| compound | case | theory | remark | segregation energy from the ninth atomic layer to the top atomic layer (a covered site) (negative if favourable) [eV] | segregation energy from the ninth atomic layer to the top atomic layer (a threefold site next to one anion) (negative if favourable) [eV] | segregation energy from the ninth atomic layer to the third atomic layer (negative if favourable) [eV] | segregation energy from the ninth atomic layer to the fifth atomic layer (negative if favourable) [eV] | segregation energy from the ninth atomic layer to the seventh atomic layer (negative if favourable) [eV] |
|---|---|---|---|---|---|---|---|---|
| H-capped InP(001)-2×2 | neutral As atom on P's site, dimers with one H each, 1.39 nm² simulation cell | ωB97M-V//r2SCAN+rVV10 | r2SCAN+rVV10 missed its lab check | 0.21 | -0.18 | -0.15 | -0.01 | -0.04 |
| H-capped GaP(001)-2×2 | neutral C atom on P's site, dimers with one H each, 1.18 nm² simulation cell | r2SCAN+rVV10 | this method missed its lab check | -0.61 | -0.10 | -0.34 | -0.01 | -0.09 |
| H-capped InP(001)-2×2 | neutral N atom on P's site, dimers with one H each, 1.39 nm² simulation cell | rev-vdW-DF2//r2SCAN+rVV10 | r2SCAN+rVV10 missed its lab check | -0.64 | -0.21 | -0.46 | -0.03 | -0.12 |